Simulation summary

ordered Sc₂Cd₀.₅Zn₀.₅Cu (No. 166), biaxially strained by -0.75% in the (0001) plane | hybrid DFT (HSE06) | average volume per atom 18.8 Å³/atom
TiMnPt₂ (No. 123) | DFT-PBEsol (remark: doubtful) | MAE (positive for easy axis) 0.518 meV atom⁻¹ | uniaxial magnetocrystalline anisotropy constant K_u (positive for easy axis) 5.850 MJ/m³
ZrSnSi2O8 (I-4), +3% biaxial strain in the (001) plane, other dimensions held | DFT (LDA) | m_e* 0.44 mₑ
Pb₃ZnSSe₃ (No. 38), under an applied pressure of 2 GPa | hybrid DFT (HSE06) | average volume per atom 26.6 Å³/atom